Simulation summary

InMe3 adsorbed on hydroxylated α-Al2O3(1-102), with 4.1 terminal OH and 4.1 bridging OH per nm² (coverage 0.82 per nm², intact) was studied in r2SCAN+rVV10, where its shortest bond from adsorbate In to surface O equals 2.25 Å, its shortest bond from adsorbate C to surface Al equals 2.06 Å and its largest change in d(In–C) from the free to the adsorbed molecule equals 0.237 Å.